compound & symmetry & case & measured & method & remark & result \\
\hline
Mo2O3 & R-3c & - & - & r²SCAN+U, at 300 K with vibrations & - & volume at 300 K with vibrations by r2SCAN+U 12.12 Å³ per atom \\
orthorhombic ZrCoGe (1 0 1) surface & Pnma, orthorhombic & - & - & r²SCAN & - & adsorption energy of whole H2O in r2SCAN -0.97 eV \\
monoclinic Pd3Bi2Se2 & C2/m, monoclinic & - & - & r²SCAN & - & density 9.52 g/cm³; energy above competing phases -1 meV/atom; cohesive energy 3.51 eV/atom; states at Fermi level 0.28 per eV per atom \\
monoclinic Nd4Mg3Co2 & P2/m, monoclinic & - & - & r²SCAN & - & mean energy of a set of vacancies 1.29 eV \\
karrooite (MgTi2O5) & - & - & density 3.66 g/cm³ (theoretical full density) & r²SCAN & - & density 3.66 g/cm³; cohesive energy 6.44 eV/atom \\
cubic Mg4TeSe3 & P-43m, cubic & - & - & HSE & - & calculated least direct gap 3.02 eV \\
tetragonal Hg2SiTe4 & I-4, tetragonal & - & - & r²SCAN+rVV10 & - & bulk modulus 34 GPa \\
tetragonal Y7In3O2 & I4/mmm, tetragonal & - & - & r²SCAN+rVV10 & - & net moment 0.00 μB per atom \\
double perovskite La2CoPtO6 & - & V_O[0] defect, O-rich & - & r²SCAN+U & - & defect formation energy 3.25 eV \\
rhombohedral CdGaSbS & R3m, rhombohedral & - & - & HSE06+D3 & - & volume 26.1 Å³ per atom \\
orthorhombic TbPt2In & Pnma, orthorhombic & V_Pt[0] defect & - & r²SCAN & 4f moments left out & change of the net moment by a vacancy 0.00 μB \\
rhombohedral RaTiO3 (10-10) surface & R3m, rhombohedral & - & - & r²SCAN+rVV10 & from the mean of two faces 0.5 eV apart & semilocal electron affinity 2.85 eV; semilocal ionisation energy 5.99 eV \\